1. ordered ZnAl₀.₅Ga₁.₅Se₂S₂ [P222, #16]: DFT (PBEsol) computed band gap E_g 1.52 eV
2. Ga₂BN₂P [Imm2, #44]: HISS computed smallest direct gap 2.966 eV
3. Y₃Ge₂Si₂ [C2/m, #12], (001) slab, 20.0 Å film: PET-OMat-S (machine-learned potential) γ_surf 0.88 J/m²
4. CrMn2SbO6 [P21/c], neutral Mn vacancy, 40-atom cell: HISS (remark: not the ground state) computed HOMO-LUMO gap 2.265 eV, net μ_spin per cell 45 μ_B, largest local magnetic moment (spin contribution) 4.433 μ_B
5. BiSc₂SbTe₆ [Pm, #6], sheet, 1 layer: hybrid DFT (HSE06) (remark: doubtful) electron affinity χ 4.56 eV
6. ordered Hf₁.₅Zr₀.₅CN [R3m, #160], (112̄0) slab, 8.1 Å film: vdW-DF-cx workfunction 2.95 eV
7. Pt₇Rh₃, (100) film, about 14 Å thick ({110} on the underlying cubic axes): hybrid DFT (HSE06) N(E) within ~0.2 eV of E_F 0.964 states/eV per atom
8. B-niobium pentoxide, Ga on the Nb site (Ga_Nb), 1 in 8: r2SCANh computed largest gap near E_F 2.105 eV, computed HOMO-LUMO gap 2.105 eV, net μ_spin per cell 2 μ_B, largest local magnetic moment (spin contribution) 0.830 μ_B; vs expt.: undoped Nb2O5 (phase not stated): band gap 3.4 eV (approximate)
9. GaLa₃O [P4/mmm, #123], (110) slab, 8.0 Å film: hybrid DFT (HSE06) (remark: doubtful: it includes the strain energy of another functional's geometry) γ_surf 0.60 J/m²
10. AuNi3Sn3 [Cm]: PET-OMat-S (machine-learned potential) VRH shear modulus G 36.28 GPa, modulus of elasticity (Hill average) 97.45 GPa, Poisson's ratio ν_H in the Hill approximation 0.343, longitudinal wave velocity of the polycrystalline aggregate 3.938 km s⁻¹, isotropic aggregate V_S 1.925 km s⁻¹, Debye temperature derived from elastic moduli 247.2 K
11. Nb2IrAl3, (10-10) film, about 9 Å thick (on the ordered crystal's own axes), with Cu for the outermost Al: HISS workfunction 4.16 eV
12. ordered In₀.₂Al₀.₈As₀.₄Sb₀.₆ [R3m, #160], S on the As site (S_As) (site 1 of 2), 12.5% S: r2SCAN0 (remark: doubtful) net μ_spin per cell 0.000 μ_B, largest local magnetic moment (spin contribution) 0.045 μ_B
13. cubic Laves phase Co₂Nb, Pb on the Nb site (Pb_Nb), 1 in 8: hybrid DFT (HSE06) N(E) within ~0.4 eV of E_F 0.792 states/eV per atom
14. Al₃Ag [P4/nmm, #129], (110) slab, 6.1 Å film: DFT (r2SCAN) mean nearest-neighbor separation 2.815 Å, separation of the film's two opposite outermost atomic planes 4.088 Å, separation of the closest pair of atoms 2.793 Å
15. CuCNS [P6₃mc, #186], Re on the Cu site (Re_Cu), 1 in 8: r2SCAN+D3(BJ) ΔE_sub 3.77 eV
16. IrRhZnSn [F-43m]: DFT (r2SCAN) cell length a 6.229 Å, mass per unit volume 13.17 g/cc, mean nearest-neighbor separation 2.697 Å, separation of the closest pair of atoms 2.697 Å
17. johachidolite AlCaB₃O₇, neutral B vacancy (V_B) (site 1 of 2), 48-atom cell: GW (G₀W₀@r2SCAN) computed largest gap near E_F 4.931 eV, computed HOMO-LUMO gap 2.224 eV
18. α-cristobalite germanium dioxide [P4₁2₁2, #92], Sb on the Ge site (Sb_Ge), 1 in 8: HISS computed largest gap near E_F 2.470 eV, computed HOMO-LUMO gap 2.309 eV, net μ_spin per cell 1 μ_B, largest local magnetic moment (spin contribution) 0.227 μ_B; vs expt.: undoped GeO2 (amorphous): optical gap 5.6 eV (absorption edge, fused glass)
19. Cs2LiBi [Cmcm], neutral Bi vacancy, 32-atom cell, from the pure elements: SevenNet-0 (machine-learned potential) E_form 1.38 eV
20. La4PdAg3 [P4/mmm]: DFT (r2SCAN) N(E) within ~0.4 eV of E_F 0.918 states/eV per atom
21. strontium tellurate [Pbcn, #60], (001) slab, 7.6 Å film: DFT (r2SCAN) electron affinity χ 4.08 eV
22. Zn₃ZrY₂ [P3̄m1, #164], neutral Zr antisite on the Y site (Zr_Y), 36-atom cell: hybrid DFT (HSE06) N(E) within ~0.4 eV of E_F 0.666 states/eV per atom
23. ordered CsMg₀.₅Cd₀.₅P [P4̄m2, #115], In on the Cd site (In_Cd), 1 in 8: DFT (PBEsol) ΔE_sub 0.55 eV
24. Sc6PtSn2 [P31m], Cd substituting for Sn, 1 in 12: r2SCAN+SOC N(E) within ~0.4 eV of E_F 1.129 states/eV per atom